Simulation summary

compound & symmetry & case & theory & remark & result & experiment \\
\hline
Na3SeO4F & I4/mcm & - & SevenNet-l3i5 (machine-learned potential) & - & V/N 14 Å3/atom & - \\
Mo2Ni & I4/mcm & - & SOGGA & - & V/N 14 Å3/atom & - \\
ReTa4Te10 & Cm & -2% (001) biaxial strain & HISS & - & DOS near E_F (about ±0.4 eV) 0.315 states/eV per atom & - \\
CN4Ru2Ta3 & P3m1 & - & BEEF-vdW & - & DOS near E_F (about ±0.2 eV) 0.728 states/eV per atom & - \\
O4ScY & Cm & - & DFT-PBEsol & - & hole conductivity effective mass (directional harmonic mean) 1.817 m_0; isotropic shear modulus μ (Hill approximation) 73.21 GPa; Hill Young's modulus E_H 192.2 GPa; Poisson's ratio ν_H in the Hill approximation 0.312; polycrystalline longitudinal elastic wave velocity v_l 7.525 km/s & - \\
Kr & P6_3/mmc & external pressure of 1 GPa & r2SCAN+D3(BJ) & - & V/N 39 Å3/atom & - \\
CoPt7 & Fm-3m & -1% (001) biaxial strain & MEAM (force field) & - & V/N 15 Å3/atom & - \\
Cu2HgSiSe4 & Pmn21 & - & DFT-HSE06 & - & E_onset (α = 10 μm⁻¹) 2.217 eV; optical reflectance for 589 nm light 28.32 %; refractive index n (λ = 589 nm) 3.220; optical extinction coefficient at a wavelength of 589 nm 0.398; refractive index n (λ = 193 nm) 2.258; optical extinction coefficient at a wavelength of 193 nm 1.422 & - \\
Cd4Se5Sn & I-4 & in the unit cell of Cd4ZnSe5 & mBJ & - & calculated E_g^dir 1.972 eV & - \\
bcc Ar & Im-3m & external pressure of 6 GPa & r2SCAN+D3(BJ) & - & calculated electronic band gap 10.4 eV & Ar (solid) at ambient pressure: band gap 14.2 eV (between occupied and unoccupied single-particle bands) \\
CoFePt2 & Pmmm & - & DFT-PBEsol & - & V/N 13 Å3/atom & - \\
InPt2Y2 & P4/mbm & - & DFT-r2SCAN & - & formation energy -1.2 eV/atom & - \\
Al7Mn2Ni2 & C2/m & - & DFT-r2SCAN & doubtful: the cells may be in different spin or electronic states, so their differences needn't come from the stated change & average distance from the Ni site to its 8 nearest neighbors 2.476 angstrom & - \\
CaF6NaY & P3 & - & DFT-r2SCAN & - & electron effective mass m* 0.61 m_0 & - \\
Ba2PtCu & R3m & - & DFT-r2SCAN & - & V/N 37 Å3/atom & - \\
As2Ga2In3Sb3 & C2 & - & DFT-HSE06 & - & calculated E_g^dir 0.440 eV & - \\
In3Ni4SbSn2 & P3m1 & in the unit cell of Pd4In3Sn2Sb & DFT-r2SCAN & - & DOS near E_F (about ±0.2 eV) 0.427 states/eV per atom & - \\
LaAgPb2Al & I-4m2 & - & DFT-PBEsol & - & calculated electronic band gap 0.0 eV & - \\
C5H8BrIN2OTe & P-1 & - & SevenNet-l3i5+D3(BJ) (machine-learned potential) & - & formation energy -0.3 eV/atom & - \\
La3RhS2 & I4/mmm & - & r2SCAN+SOC & doubtful & DOS near E_F (about ±0.2 eV) 0.785 states/eV per atom & - \\
Pt2Se7TeTi2 & P3m1 & in the unit cell of Zr2Pt2Se7Te & rev-vdW-DF2 & - & DOS near E_F (about ±0.4 eV) 0.521 states/eV per atom & - \\
B4InNP4 & R3m & - & DFT-PBEsol & - & DOS near E_F (about ±0.2 eV) 0.135 states/eV per atom & - \\
C7H5Br2NO2 & P-1 & - & HSE06+D3 & - & calculated electronic band gap 3.8 eV & - \\
BaNiPb2 & Cmcm & - & SevenNet-l3i5 (machine-learned potential) & - & formation energy -0.3 eV/atom & - \\
Al8As3P5 & Pm & - & MACE-MPA-0 (machine-learned potential) & - & V/N 22 Å3/atom & - \\
CsNbO4Rb2 & I-42m & - & SevenNet-0+D3(BJ) (machine-learned potential) & - & compression modulus 33 GPa & - \\
Sc3Sn & Pm-3m & - & DFT (LDA) & - & C44 46.93 GPa; Poisson's ratio ν_H in the Hill approximation 0.294; polycrystalline longitudinal elastic wave velocity v_l 4.988 km/s; shear sound speed (polycrystalline) 2.695 km/s; θ_D from elastic constants 324.5 K & - \\
CdSb2Sr2 & Cmc2_1 & - & DFT-HSE06 & - & formation energy -1.0 eV/atom & - \\
Fe2P2U & P4/nmm & +1% (001) biaxial strain & MACE-MPA-0 (machine-learned potential) & - & V/N 14 Å3/atom & - \\
Co5Ta & C2/m & - & DFT-r2SCAN & - & V/N 12 Å3/atom & - \\
Al4Co3Rh & P4/mmm & uniaxially strained by +1.5% along [001] & DFT-r2SCAN & - & ⟨ε_⊥⟩ -0.410 % & - \\
Cl5Cs2In & P4/mmm & uniaxially strained by +1% along [100] & DFT-r2SCAN & - & calculated E_g^dir 3.531 eV & - \\